Simulation summary

theta-Al2O3, vacancy–nitrogen complex (V_O–N_O), charge 0, spin 1/2, on the O site with 3 Al at a mean 1.83 Å and the O site with 4 Al at a mean 1.93 Å, about Cs symmetry, nucleus: O with 4 Al at 1.78 to 1.99 Å, 1.78 Å from the atom with the most spin by hybrid DFT (HSE06) (remark: this charge is never the stable one) → isotropic ¹⁷O hyperfine coupling a -20.6 MHz, axial ¹⁷O hyperfine coupling b (A∥ = a + 2b) -3.64 MHz, quadrupole coupling eQVzz/h of ¹⁷O -1.07 MHz, field-gradient asymmetry η 0.21, net spin on the atom (in its Voronoi cell) 0.021 electrons, net s spin on the atom (in its PAW sphere) 0.002 electrons
rutile SnO2 (space group No. 136), nitrogen–aluminum complex (N_O–Al_Sn), charge -1, spin 1/2, about C2v symmetry, nucleus: N with 1 Al at 2.03 Å and 2 Sn at 2.11 Å, part of the defect and with the most spin by r2SCAN on HSE06 geometries → quadrupole coupling eQVzz/h of ¹⁴N 4.27 MHz, net spin on the atom (in its Voronoi cell) 0.922 electrons
a shorted capacitor of wurtzite Al0.67Sc0.33N (0001) between Ru(0001) electrodes, 8 cation planes thick, ordered alloy with zigzag chains of the rarer cation, hcp Ru strained to fit the film, abrupt single-domain model, with 1/3 N removed for each outermost cation at its top interface, polarized toward the top interface by r2SCAN+rVV10 (remark: not checked against measurements) → shift of the top interface's electron barrier from the stoichiometric interface's -0.90 eV
monoclinic HfO2 (space group P21/c), Ba on Hf's site next to S on O's site, charge 0, on the O site with 3 Hf at 2.04 to 2.14 Å, atom: S with 1 O at 1.68 Å, 5 Hf at 2.42 to 3.24 Å and 1 Ba at 2.74 Å, part of the defect by HSE06 ΔSCF on r2SCAN geometries (remark: such values missed their lab check, which had only other elements) → core-level S 2p binding-energy shift (relative to S on O's site at charge 0) 2.91 eV
regular Zn-O bonding site near the all-amorphous interface of HfO2 on InGaZn4O7, 1.9 Å into the amorphous InGaZn4O7 from interface 2, total charge 0, reaction: Zn-O + H2O → Zn-OH + H-O by HISS (remark: one path at one site in one model; the top is that of the reactants' approach, before the bond breaks; not checked against measurements) → energy of the transition state relative to the neutral site alone and H2O in the gas 0.45 eV
amorphous Ga-Zn-O with Ga:Zn = 1:2, O atom (neighbours Ga at 1.86 Å (which has 4 O), Zn at 1.97 Å (4 O), Zn at 2.01 Å (4 O), Zn at 2.34 Å (4 O); 1.54 Å from the defect) at an O vacancy (charge +2; the missing O was bonded to 2 Ga and 2 Zn; nearest metals Zn at 1.6 Å, Zn at 2.1 Å, Ga at 2.4 Å, Ga at 2.9 Å and Zn at 3.1 Å) by r2SCAN with a full core hole (remark: such values missed their lab check; a learned potential made the glass; includes a lasting rearrangement of the glass) → shift of the onset of the O K-edge absorption (relative to the same atom without the defect) 0.69 eV, shift of the centroid of the O K-edge absorption (relative to the same atom without the defect) -0.32 eV
HfZrO4 (space group Pc), Ta on Hf's site, net spin 1 μB at charge -2 and 0 μB at charge -3 by DD-r2SCAN (remark: one charge is never the lowest (negative U); a lower electronic state was found; the host also self-traps holes; such values missed their lab check) → vertical emission energy if radiative (hole capture at charge -3) 4.37 eV
amorphous Ga-Zn-O with Ga:Zn = 5:1, O atom (neighbours Ga at 1.80 Å (which has 4 O), Ga at 1.80 Å (4 O); 2.58 Å from the defect) at an O vacancy with one H 2.9 Å away (charge -1; as H on metal; the missing O was bonded to 3 Ga; the metals nearest to the vacant site are Ga at 1.5 Å, Ga at 1.6 Å, Ga at 2.1 Å, Ga at 3.1 Å and Ga at 3.5 Å) by LAK ΔSCF on r2SCAN geometries (remark: not checked against measurements; a learned potential made the glass; metals trap two of the electrons; without the cell's charged background, about 0.2 eV higher per unit of positive charge) → core-level O 1s binding-energy shift (relative to its element's mean in the defect-free film) -0.72 eV
amorphous In-Ga-O with In:Ga = 1:5, O atom (neighbours Ga at 1.86 Å (which has 5 O), Ga at 1.87 Å (4 O), In at 2.22 Å (6 O)), quenched structure 6, no defects, broadening of 1 eV, energy axis shifted so the ZnO peak matches experiment by r2SCAN with a full core hole (remark: not checked against measurements; a learned potential made the glass) → peak cross-section of the O K-edge absorption (1st of 3 peaks) 1.25 Mb, peak cross-section of the O K-edge absorption (2nd of 3 peaks) 1.06 Mb, peak cross-section of the O K-edge absorption (3rd of 3 peaks) 0.38 Mb
Sn-O bond breaking by H2O2(aq), without O-O scission, in SnO2 modeled as a SnF3-OSn(OH)3 cluster, 3 extra explicit H2O, [etchant] = 1 M, incoming ligand coordinates to the metal first by LC-ωPBE-D3(BJ)/SMD//B3LYP-D4 (remark: this method missed its lab check; includes the metal's uptake of water; the metal may hold too few waters; forms with a further bridge, which can be much lower, were left out) → Gibbs energy of the reactant complex relative to the separated reactants (25 °C) -136.5 kJ/mol, Gibbs energy of the first transition state relative to the separated reactants (Sn-O forms, 25 °C) -91.6 kJ/mol, Gibbs energy of the first intermediate relative to the separated reactants (with the bond whole and a new group other than water on the metal, 25 °C) -117.7 kJ/mol, Gibbs energy of the second transition state relative to the separated reactants (2 H transfers, 25 °C) -88.3 kJ/mol, Gibbs energy of the second intermediate relative to the separated reactants (with the bond whole and a new group other than water on the metal, 25 °C) -142.6 kJ/mol, Gibbs energy of the third transition state relative to the separated reactants (Sn-O breaks, 25 °C) -87.2 kJ/mol
P-doped rutile TiO2 (4 P on Ti sites and 1 Ti vacancy per 16 formula units), energetically most favorable arrangement found, stress-free (P1), referred to the ideal rutile cell with a ≤ b by DFT (LDA) (remark: not checked against measurements; the rutile cell can't hold a distortion that may lower it; the cell is polar, so this may be a frozen ferroelectric's response; undoped rutile TiO2 comes out much too soft; includes local shifts around the defects) → ionic polarization from formal charges 26.7 μC/cm²
GaN(10-10), with one F on each top Ga and one H on each top N, etch step *NH + HI(g) → I (on 1 Ga) + *NH-H (HI splitting its H-I bond), 0.99 nm² cell by RPBE//r2SCAN+rVV10 (remark: not checked against measurements) → activation barrier (from the adsorbed state) 2.25 eV, transition-state energy (relative to the separated reactants) 2.28 eV, reverse barrier 0.58 eV, overall barrier (largest rise from any state to a later one) 2.28 eV
AlN(0001), with OH on three in four of the top Al atoms and H2O on the rest, F atom (no bond to the surface; accepting 3 H bonds from O) of reacted HF (split into F (with no bond to the surface) and H (on O)), coverage 1.00 per nm² by r2SCAN on r2SCAN+rVV10 geometries (remark: the slab has an unscreened polarization field; the surface is metastable, as it has a lower form; other products may be lower) → Bader charge of F (ground state) -0.78 e, Bader charge of F (with the core hole, counting its charge) 0.01 e, adsorbate's gain of Bader electrons with the core hole (which overstates the charge transfer) 0.21
the gas-phase insertion Al(CH3)2Cl + SiH2 → Al(SiH2Cl)(CH3)2 by ωB97M-V//ωB97X-D3(BJ) → Gibbs energy of reaction at 400 °C and 1 bar -33.8 kJ/mol
reaction Ir(cyclo[CCH2CH2CHCHCH2CH2CH])(EtCp)* → Ir(EtCp)* + cyclo[CCH2CH2CHCHCH2CH2CH]* on Ir(100) by RPBE//rev-vdW-DF2 (remark: an adsorbate's ring lies on the surface, and has nearly left its metal; the saddle has no imaginary mode on a rigid slab; the barrier may be too low, as DFT didn't follow the whole path) → activation barrier from the adsorbed reactant 0.92 eV
V_O near the a-Al2O3/β-Ga2O3(-201) interface, 3.7 Å from interface 1 in a-Al2O3, coordinated by 3 Al by hybrid DFT (HSE06) (remark: one site in one model) → net spin moment (charge state +2) 0.00 μB, shortest distance across the vacancy, Al-Al (charge state +2) 4.25 Å